## Mo2 N3 Ta1 (space group R32)
PBEsol results
lowest optical phonon frequency at Γ (imaginary shown as negative): 191.6 cm⁻¹

## Co1 Mn4 Nb1 (space group F4̄3m)
GAM results
remark: doubtful
mean atomic volume: 13.4 Å³/atom

## Al5 As1 Ga1 N5 (space group P1), (001) biaxial strain, ε = -1.2%
HSE06 results
length of lattice vector a: 4.554 Å
b-axis length: 5.525 Å
unit cell dimension c: 6.534 Å
mass density: 4.048 g/cm3
average nearest-neighbor distance ⟨d_NN⟩: 1.932 Å
minimum first-shell coordination distance d_min of N: 1.878 Å

## Al3 Cu1 Ir4 (space group Pmmm), P = 1.5 GPa
MACE-MPA-0 (machine-learned potential) results
mean atomic volume: 13.4 Å³/atom

## ScFeC2 (space group Amm2)
HSE03 results
calculated band gap E_g: 0.00 eV

## Nb1 O12 P6 (space group R3̄), (0001) biaxial strain, ε = -1.2%
r2SCAN+D3(BJ) results
length of lattice vector a: 10.02 Å
unit cell dimension c: 9.200 Å
mass density: 2.934 g/cm3
average nearest-neighbor distance ⟨d_NN⟩: 1.633 Å
minimum first-shell coordination distance d_min of P: 1.595 Å
distance from P to its farthest first-shell neighbor: 1.652 Å

## La5ZnPb3 (space group P63/mcm), +1.6% biaxial strain in the (0001) plane, other dimensions held
r2SCAN+rVV10 results
D(E) averaged from about 0.4 eV below to about 0.4 eV above E_F: 1.019 states/eV per atom
E(ε) − E(0): 7.095 meV/atom
average in-plane stress (σ_xx + σ_yy)/2 (tensile > 0): 2.147 GPa

## Li6 Mo1 O6 (space group R3̄)
HSE06 results
calculated band gap E_g: 4.20 eV

## Fe1 Ni5 (space group P4/mmm)
PBEsol results
length of lattice vector a: 2.457 Å
unit cell dimension c: 10.45 Å
mass density: 9.194 g/cm3
average nearest-neighbor distance ⟨d_NN⟩: 2.449 Å

## cadmium selenide (CdSe) (space group R3̄m), lattice parameters set to CdTe values
HSE06+D3 results
calculated E_g (direct): 1.614 eV
arithmetic mean of the Voigt and Reuss shear moduli: 6.07 GPa
E_Hill: 14.71 GPa
C11: 50.79 GPa
C12: 17.33 GPa
C13: -2.20 GPa
lab value: unstrained CdSe (P63mc): shear modulus = 15.3 GPa, Young's modulus = 42 GPa; unstrained CdSe (hexagonal, P63mc): band gap = 1.8 eV

## I2 Se1 Sr2 (space group R3̄m), lattice parameters set to Sr₂TeI₂ values
HSE06+D3 results
bulk modulus B_0: 7 GPa

## Nd1 Pb2 Pd2 (space group I4/mmm)
PBEsol+SOC results
remark: not the ground state
net magnetization: 0.73 μ_B/atom